First-principles data

Q: What does PBEsol+D3(BJ) give for a V_O (q = 0) center in HNaO [Pbcm, #57] (24-atom cell, from the pure elements) (remark: doubtful: it includes the strain energy of another functional's geometry)?
A: The formation energy is 3.97 eV.

Task: estimate the DFT-PBE result for the (001) surface of AlLiO2 [P41212, #92] (9.4 Å film).
Answer: mean distance to the nearest neighbour 1.777 Å, distance between the film's outermost nuclei 8.040 Å and shortest distance between two atoms 1.676 Å

Q: What does WC give for the (11-20) surface of ordered Mg0.5Zn0.5Te [P3m1, #156] (8.8 Å film) (remark: doubtful: it includes the strain energy of another functional's geometry)?
A: The surface energy is 0.33 J/m2.

Task: estimate the PBE+D4 result for the (010) surface of BaS2 [C2/c, #15] (9.6 Å film).
Answer: electron affinity 2.73 eV

Task: estimate the DFT-PBEsol result for a N_Ge center in C3GeSi4 [P-43m, #215] (1 in 4).
Answer: substitution energy -4.71 eV

Task: estimate the revPBE result for Fe2Ni2PdPt3 [Cmmm, #65].
Answer: density of states within about 0.4 eV of the Fermi level 0.878 states/eV per atom, spin polarisation near the Fermi level -52.19 % and largest spin moment on one atom 3.296 μB

Task: estimate the PET-OMat-S (machine-learned potential) result for the (11-20) surface of 2H-LiNbS2 [P63/mmc] (6.7 Å film).
Answer: surface energy 1.31 J/m2

Task: estimate the DFT (LDA) result for CoScSi [Pnma, #62].
Answer: density of states within about 0.4 eV of the Fermi level 0.541 states/eV per atom

Task: estimate the WC result for a C_B center in B2Ru3Y [P6/mmm, #191] (25% C).
Answer: density of states within about 0.4 eV of the Fermi level 0.613 states/eV per atom

Q: What does DFT-PBE give for Ta3Nb [Fm-3m]?
A: The density of states within about 0.4 eV of the Fermi level is 1.339 states/eV per atom, the highest zone-centre vibration of the computed cell is 184.3 cm⁻¹ and the energy of mixing from Nb and Ta in the Im-3m structure is -0.070 meV/atom.

Q: What does DFT-PBE give for Na2TaNbO6 [R3]?
A: The density is 5.188 g/cm³, the mean distance to the nearest neighbour is 2.012 Å, the lattice constant a is 5.384 Å, the lattice constant c is 15.91 Å and the mean distance from Na to its 6 nearest neighbours is 2.451 Å.

Task: estimate the PW91 result for Sc2AsPO8 [I-4m2].
Answer: hole mass (harmonic mean over directions) 2.849 m_e

Task: estimate the PET-OMat-S (machine-learned potential) result for the (010) surface of GeSiO4 [P21212] (4.7 Å film).
Answer: surface energy 0.40 J/m2

Task: estimate the DFT-PBE result for Al substituting for Ni in CoPt2NiSi4 [Pm] (1 in 4).
Answer: lattice constant a 5.342 Å, lattice constant b 3.505 Å, lattice constant c 5.930 Å, mean distance from the doped site to its 10 nearest neighbours 2.617 Å and change in volume per atom 1.618 %

Task: estimate the PBE+D3(BJ) result for a free-standing 2D crystal of Mo2O8Zr [P-3m1, #164] (2 layers).
Answer: cleavage energy 0.46 J/m2

Q: What does PBE+D3 give for AlInO3 [R32, #155] (remark: doubtful: it includes the strain energy of another functional's geometry)?
A: The formation energy is -2.23 eV/atom.